First-principles data

Q: What does HSE06-D3(BJ)//r²SCAN+rVV10 give for the reaction Ru(cymene)(chd·H)* + H2 → RuH(cymene)(chd·H)* + H* (with that H on an atom that held the fragment) on amorphous Si3N4 with 4.3 NH2 and 4.3 NH per nm², carrying the product of N-H* + Ru(cymene)(chd) → N-Ru(cymene)(chd·H)* (1.16 nm² cell) (remark: not checked against measurements; a lower path may exist; its edge-sharing tetrahedra may be unusually reactive; one patch of a glass that a learned potential made; the reference surface relaxed to a lower form; the slab has a lower form; the surface rearranged as it relaxed)?
A: The energy barrier with respect to the adsorbed state is 0.97 eV and the ΔE‡ relative to the separated reactants is 0.83 eV.

Q: What does transition-state theory on r²SCAN+rVV10 give for the reaction Ru(EtCp)2 → Ru(EtCp)* + EtCp* (Ru(EtCp)2 = bis(ethylcyclopentadienyl)ruthenium) on bare (110) face of tantalum (in-plane cell area 1.23 nm², pressure of the gas 10 Pa) (remark: this method missed its lab check on sticking probabilities; a higher saddle may lie on the way; the adsorbed molecule has a nearly broken bond)?
A: The Arrhenius activation energy of the reaction from the adsorbed state at 250 °C is 0.84 eV, the log10 of the frequency factor for reaction of the adsorbed molecule in s⁻¹ at 250 °C is 13.9 and the common logarithm of the forward reaction rate coefficient (per second, from the adsorbed state) at 250 °C is 5.8.

Q: What does r²SCAN+rVV10 give for the reaction C4H9S* → C4H8 + S* + H* at a full inhibitor layer of butanethiol (bound by BuSH → C4H9S* + ½ H2; 5.3 per nm²) on O-precovered W(110) (θ = 0.5 ML, threefold hollows, 2×1 structure) (surface cell area 1.70 nm²) (remark: this method missed its lab check on layers' densities and losses; a higher saddle may lie on the way)?
A: The Ea is 1.83 eV.

Task: estimate the ωB97M-V//r²SCAN+rVV10 result for bis(ethylcyclopentadienyl)ruthenium adsorbed on a full inhibitor layer of phenol (bound by phenol + OH* → C6H5O* + H2O; 4.1 per nm²) on amorphous SiO2 with 4.1 OH per nm² (1.45 nm² cell) (remark: not checked against measurements; one patch of a glass that a learned potential made; the slab has a lower form).
Answer: molecular E_ads, negative for exothermic adsorption -1.08 eV

Q: What does transition-state theory on r²SCAN+rVV10 give for the reaction [C6H6N]* + MoOCl4 → Cl* + [C6H6N]MoOCl3 at a full inhibitor layer of aniline (bound by aniline → C6H6N* + ½ H2; 4.5 per nm²) on clean TiN(100) surface (in-plane cell area 1.78 nm², pressure of the gas 10 Pa) (remark: not checked against measurements; each molecule is taken to wait as the bound ion; from a constrained structure, not a true saddle; its electronic state is in doubt; other bonds change too; the adsorbed precursor is ionized, so this holds only at about one per cell; the top may be a constrained point on the way into the layer; with estimated vibrations)?
A: The log10 of the net rate per site in s⁻¹ at 250 °C, ignoring competing reactions is 2.1, the log10 of the net rate per site in s⁻¹ at 400 °C, ignoring competing reactions is 1.8 and the log10 of the net rate per site in s⁻¹ at 550 °C, ignoring competing reactions is 1.4.

Task: estimate the r²SCAN+rVV10 result for tricarbonyl(trimethylenemethane)ruthenium adsorbed on a full inhibitor layer of aniline (bound by aniline → C6H6N* + ½ H2; 3.9 per nm²) on bare (100) face of copper (surface cell area 1.01 nm²) (remark: not checked against measurements).
Answer: molecular E_ads, negative for exothermic adsorption -0.63 eV

Q: What does transition-state theory on ωB97M-V//r²SCAN+rVV10 give for the reaction C7H8N* + H* → toluidine at a full inhibitor layer of p-toluidine (bound by toluidine + OH* → C7H8N* + H2O; 4.2 per nm²) on amorphous HfO2 surface bearing 6.7 OH groups per nm² (surface cell area 1.19 nm²) (remark: r2SCAN+rVV10 missed its lab check on layers' densities and losses; one patch of a glass that a learned potential made)?
A: The log10 of the net rate per site in s⁻¹ at 150 °C, ignoring competing reactions is -0.6, the log10 of the net rate per site in s⁻¹ at 250 °C, ignoring competing reactions is 3.2, the log10 of the net rate per site in s⁻¹ at 350 °C, ignoring competing reactions is 5.7 and the log10 of the net rate per site in s⁻¹ at 450 °C, ignoring competing reactions is 7.4.

Task: estimate the rev-vdW-DF2//r²SCAN+rVV10 result for the reaction Mo(CO)6 → Mo(CO)5* + CO on hydroxylated rutile SnO2(110), with 4.7 terminal OH and 4.7 bridging OH per nm² (1.29 nm² cell) (remark: not checked against measurements; sensitive to the slab's thickness).
Answer: ΔE, separated reactants → adsorbed products 0.68 eV and reaction energy from the separated reactants to the separated products 0.57 eV

Task: estimate the transition-state theory on r²SCAN+rVV10 result for the reaction Ru(EtCp)2 → Ru(EtCp)* + EtCp* (Ru(EtCp)2 = bis(ethylcyclopentadienyl)ruthenium) at a full inhibitor layer of aniline (bound by aniline → C6H6N* + ½ H2; 3.3 per nm²) on bare Ru(10-10) (0.92 nm² cell, gas at 10 Pa) (remark: not checked against measurements; crowded by its periodic images; from a constrained structure, not a true saddle; r2SCAN+rVV10's magnetism here may be an artefact; the inhibitors move aside, over an unknown barrier; with estimated vibrations).
Answer: log10 of the frequency factor for reaction of the adsorbed molecule in s⁻¹ at 250 °C 13.6 and common logarithm of the forward reaction rate coefficient (per second, from the adsorbed state) at 250 °C -40.1

Q: What does optB88-vdW//r²SCAN+rVV10 give for bis(acetylacetonato)dioxomolybdenum adsorbed on amorphous Al2O3 surface bearing 7.2 OH groups per nm² (surface cell area 2.22 nm²) (remark: not checked against measurements; includes a surface proton's move; one patch of a glass that a learned potential made; the slab has a lower form)?
A: The molecular E_ads, negative for exothermic adsorption is -2.26 eV.

Q: What does transition-state theory on ωB97M-V//r²SCAN+rVV10 give for the reaction O-H* + MoF6 → O-MoF5* + HF on GaN(0001) slab in which three of every four top gallium atoms carry OH and the fourth carries H2O (in-plane cell area 1.05 nm², pressure of the gas 10 Pa) (remark: r2SCAN+rVV10 missed its lab check on sticking probabilities; a higher saddle may lie on the way; includes a surface proton's move; the polar slab has an unscreened field; the slab has a lower form)?
A: The log10 of the net rate per site in s⁻¹ at 150 °C, ignoring competing reactions is 4.2, the log10 of the net rate per site in s⁻¹ at 250 °C, ignoring competing reactions is 4.2, the log10 of the net rate per site in s⁻¹ at 350 °C, ignoring competing reactions is 4.2 and the log10 of the net rate per site in s⁻¹ at 450 °C, ignoring competing reactions is 4.1.

Task: estimate the transition-state theory on rev-vdW-DF2//r²SCAN+rVV10 result for the reaction Ru(cymene)(chd) → Ru(cymene)* + chd* (Ru(cymene)(chd) = (1,3-cyclohexadiene)(p-cymene)ruthenium) on bare (0001) face of cobalt (in-plane cell area 1.47 nm², pressure of the gas 10 Pa) (remark: this method missed its lab check on sticking probabilities; a lower, reacted state exists).
Answer: Arrhenius activation energy of the reaction from the adsorbed state at 250 °C 0.96 eV, common logarithm of the forward reaction rate coefficient (per second, from the adsorbed state) at 250 °C 4.6, log kb (base 10, backward reaction, s⁻¹) at 250 °C -10.6 and log10 of the fraction of impinging molecules that react at 250 °C -2.9

Task: estimate the HSE06-D3(BJ)//r²SCAN+rVV10 result for the reaction C5H13O2Si* + H* → C3H8 + C2H6O2Si* at a full inhibitor layer of trimethoxy(propyl)silane (bound by Si(nPr)(OMe)3 + H* → SiC5H13O2* + CH4O; 2.0 per nm²) on amorphous WO3 with 4.1 OH per nm² (a model of tungsten's native oxide) (1.46 nm² cell) (remark: r2SCAN+rVV10 missed its lab check on layers' densities and losses; a higher saddle may lie on the way; a lower path may exist; one patch of a glass that a learned potential made).
Answer: Ea 2.29 eV

Task: estimate the transition-state theory on rev-vdW-DF2//r²SCAN+rVV10 (no better than guessing on published processes) result for the initial uptake of bis(ethylbenzene)molybdenum with no inhibitor on bare Mo(110) versus α-cristobalite SiO2(101) with 4.9 Si-H per nm² (precursor at 10 Pa) (remark: this method missed its lab check on sticking probabilities; first steps on ideal surfaces, not a film's selectivity; the limits are for a further step that takes 1 s or no time; this approach missed its lab check on selectivity; uptake on H-terminated cristobalite is rough; uptake on Mo(110) may be too high).
Answer: lower limit of the decadic logarithm of the Mo(110)/H-terminated cristobalite uptake rate ratio at 150 °C 19.2, lower limit of the decadic logarithm of the Mo(110)/H-terminated cristobalite uptake rate ratio at 250 °C 16.3, lower limit of the decadic logarithm of the Mo(110)/H-terminated cristobalite uptake rate ratio at 350 °C 14.4, upper limit of the uptake-rate contrast in decades, Mo(110) over H-terminated cristobalite, at 150 °C 28.0, upper limit of the uptake-rate contrast in decades, Mo(110) over H-terminated cristobalite, at 250 °C 24.9 and upper limit of the uptake-rate contrast in decades, Mo(110) over H-terminated cristobalite, at 350 °C 21.5

Task: estimate the r²SCAN+rVV10 result for the reaction MoCl5 → MoCl4* + Cl* at a full inhibitor layer of butyltrihydroxysilane (bound by Si(nBu)(OH)3 → SiC4H11O3* + ½ H2; 5.2 per nm²) on bare Mo(110) (1.54 nm² cell) (remark: includes a rearrangement of the surface; the inhibitors move aside, over an unknown barrier; the reference layer relaxed to a lower form).
Answer: QTAIM charge of the reacting Cl atom at the transition state -0.67 e